With rev-vdW-DF2, we obtain for AlGeS3 [P-31m] a hole effective mass (harmonic mean over directions) of 0.970 m₀, a Hill shear modulus of 19.20 GPa, an E_VRH of 49.47 GPa, a c11 of 149.8 GPa and a c12 of 37.99 GPa.

With rVV10, we obtain for CS2 [Pnma] a hole effective mass (harmonic mean over directions) of 1.521 m₀.

Calculations on SnGa4S7 [Pc] with r²SCAN yield a hole effective mass (harmonic mean over directions) of 1.466 m₀.

With HSE06, we obtain for Ba2MnP2O8 [C2/m] (+1.6% biaxial strain in the (001) plane, other dimensions held) (remark: doubtful) a hole effective mass (harmonic mean over directions) of 1.740 m₀.

With r²SCAN, we obtain for CH₂ClI [Pna2₁, #33] (+1% equibiaxial strain in (001), other strain components zero) a hole effective mass (harmonic mean over directions) of 2.814 m₀.

With LDA, we obtain for CHF₃ [P6₃, #173] (external pressure of 3 GPa) (remark: doubtful) a hole effective mass (harmonic mean over directions) of 5.293 m₀.

With PBEsol, we obtain for Y4AlIn3O12 [P-1] (remark: doubtful) a hole effective mass (harmonic mean over directions) of 1.537 m₀.

With PBEsol, we obtain for silver gallium sulfide [R3m, #160] (same cell size and shape as AgAlS₂) a hole effective mass (harmonic mean over directions) of 0.572 m₀ and a median ħω of optical transitions of 4.557 eV.

With r2SCAN+D3(BJ), we obtain for calcium hexafluoroplumbate [R-3, #148] (remark: doubtful) a hole effective mass (harmonic mean over directions) of 2.573 m₀.

Calculations on WSSe [P-6m2, #187] (biaxial ε_∥ = -0.5%, (0001) plane) with r2SCAN+D3(BJ) yield a hole effective mass (harmonic mean over directions) of 0.731 m₀, a strain energy per atom of 0.885 meV atom⁻¹ and a direction-averaged in-plane stress σ_ip (positive for tension) of -1.409 GPa.

With MVS, we obtain for CClAs [I4mm, #107] (remark: doubtful) a hole effective mass (harmonic mean over directions) of 1.692 m₀.

With rev-vdW-DF2, we obtain for GaSCl [Amm2, #38] (biaxial ε_∥ = +1.5%, (001) plane) a hole effective mass (harmonic mean over directions) of 1.768 m₀, a strain energy per atom of 1.955 meV atom⁻¹ and a direction-averaged in-plane stress σ_ip (positive for tension) of 1.013 GPa.

Calculations on NaTlIn₂Cl₄ [P2/m, #10] with HSE06 (remark: doubtful) yield a hole effective mass (harmonic mean over directions) of 0.333 m₀.

With r2SCAN+D3(BJ), we obtain for C₇H₈N₄Te [P2₁, #4] (biaxial ε_∥ = -2%, (010) plane) a hole effective mass (harmonic mean over directions) of 3.257 m₀.

Calculations on Rb₂CaMgSb₂ [P-4m2, #115] (+0.5% axial strain in the [001] direction) with PBEsol+D3 (remark: doubtful) yield a hole effective mass (harmonic mean over directions) of 0.826 m₀.

With r²SCAN, we obtain for KLaSn₂O₆ [P4/mmm, #123] (+2.4% axial strain in the [100] direction) (remark: doubtful) a hole effective mass (harmonic mean over directions) of 1.837 m₀.

With vdW-DF2, we obtain for C₅H₄O₃ [P2₁/c, #14] (external pressure of 2 GPa) a hole effective mass (harmonic mean over directions) of 7.496 m₀.

Calculations on PbAu₂SiSe₄ [I222, #23] with LAK yield a hole effective mass (harmonic mean over directions) of 0.881 m₀.

Calculations on K₂PdHg₂Cl₈ [C2/m, #12] with PBEsol yield a hole effective mass (harmonic mean over directions) of 2.579 m₀.

Calculations on SrZn₂O₃ [Immm, #71] with MGGAC yield a hole effective mass (harmonic mean over directions) of 1.066 m₀.

With r²SCAN, we obtain for Ag₃BrI₂ [Imm2, #44] a hole effective mass (harmonic mean over directions) of 0.548 m₀, a Hill shear modulus of 4.16 GPa, an E_VRH of 11.93 GPa, a Poisson's ratio (Hill) of 0.434 and a longitudinal wave velocity of the polycrystalline aggregate of 2.566 km s⁻¹.

With PBEsol, we obtain for Ca₃Al₃Ge₂NbO₁₄ [P321, #150] (same cell size and shape as Ca₃Al₃Si₂NbO₁₄) (remark: doubtful) a hole effective mass (harmonic mean over directions) of 2.382 m₀.

Calculations on ordered Ga₀.₂Al₀.₈N [I4/m, #87] (-4.5% axial strain along [100] at fixed cross-section) with PBEsol yield a hole effective mass (harmonic mean over directions) of 0.643 m₀, a strain energy per atom of 30.39 meV atom⁻¹ and an axial stress under uniaxial loading (tensile positive) of -27.05 GPa.

With r2SCAN+rVV10, we obtain for carbon dioxide [Cmce, #64] (external pressure of 1 GPa) a hole effective mass (harmonic mean over directions) of 2.455 m₀.

With mTASK, we obtain for cotunnite (lead chloride) (under +0.75% shear between [010] and [100]) a hole effective mass (harmonic mean over directions) of 2.179 m₀.

With OFR2, we obtain for Sr2AlBiO6 [I4/m] (remark: doubtful) a hole effective mass (harmonic mean over directions) of 1.357 m₀.

With PBEsol, we obtain for MgLi4P2 [P42/mnm] a hole effective mass (harmonic mean over directions) of 0.416 m₀.

Calculations on 15R-zinc sulfide [R3m, #160] (+4.5% equibiaxial strain in (0001), other strain components zero) with r²SCAN yield a hole effective mass (harmonic mean over directions) of 0.435 m₀, a strain energy per atom of 41.56 meV atom⁻¹ and a direction-averaged in-plane stress σ_ip (positive for tension) of 6.973 GPa. In experiments on unstrained ZnS (phase not stated), the hole mass is 0.57 m_e (average weighted mass).

With optB88-vdW, we obtain for a free-standing 2D crystal of hafnium oxide a hole effective mass (harmonic mean over directions) of 1.607 m₀ and a mean in-plane stiffness (2D Young's modulus) of 163.9 N/m.

Calculations on monoclinic Ba₂BiTaO₆ (-1.5% axial strain in the [010] direction) with HSE06 (remark: doubtful) yield a hole effective mass (harmonic mean over directions) of 0.402 m₀.

Calculations on Cd3Zn2Se2Te3 [R3m] (+6.75% shear strain between [1-100] and [0001]) with PBEsol (remark: doubtful: the gap is so narrow that the bands may be inverted) yield a hole effective mass (harmonic mean over directions) of 0.212 m₀.

With LDA, we obtain for C₂₂H₁₂N₂O₂S [P-1, #2] (external pressure of 1 GPa) (remark: doubtful) a hole effective mass (harmonic mean over directions) of 5.437 m₀.